Compound, Symmetry, Functional, Remark, Formation energy [eV per atom]
V3Rh2, I4/mmm, WC, doubtful: it includes the strain energy of another functional's geometry, -0.3